Computed values

the reaction Ir(hfac)(CO)2* → Ir(CO)2* + hfac* on Ir(111) precovered with 5.6 NH per nm², 1.61 nm² cell, hfac: hexafluoroacetylacetonate | rev-vdW-DF2 (remark: the layer has a lower arrangement that the search missed; the barrier may be too high, as the path starts above the reactants' lowest state; counts from the reactant's rearranged layer; the top may be too high, as its layer is in a higher form than the reactant's; the search may have missed a lower arrangement of the layer) | Ir-O distance in the transition state (breaking bond): 2.76 Å | magnitude of the transition state's imaginary frequency (rigid slab): 53 cm-1 | net Bader charge on the adsorbate in the transition state: -1.47 e | zero-point correction to the forward barrier: -0.08 eV